Simulation summary

Formula; System; Theory; Remark; log₁₀ of the forward rate constant kf (s⁻¹) at 200 °C; log₁₀ of the forward rate constant kf (s⁻¹) at 300 °C; log₁₀ of the forward rate constant kf (s⁻¹) at 400 °C
reaction Ru(acac)3* → Ru(CH3C(O)CHC(CH2)O)(acac)2* + H* on Ru(0001) precovered with 1.3 acac per nm²; 1.59 nm² cell, acac: acetylacetonate; harmonic transition-state theory on optB88-vdW//rev-vdW-DF2; "the same calculation in rev-vdW-DF2 missed its lab check on clean surfaces' barriers; may be too fast, as any rise to the separated fragments isn't counted"; 12.2; 12.3; 12.4